Calculated properties

Within PBE0-D3(BJ)/SMD//B3LYP-D4, Si–O scission by HF<sub>2</sub>⁻(aq) in SiF<sub>3</sub>-OPO(OH)<sub>2</sub> (PSG cluster model) (3 further explicit waters, etchant at 1 mol/L, associative path) (remark: this method missed its lab check) is found to have a relative free energy of the product complex (PC) at 25 °C, with the sum of the isolated reactants set to zero of -96.3 kJ/mol.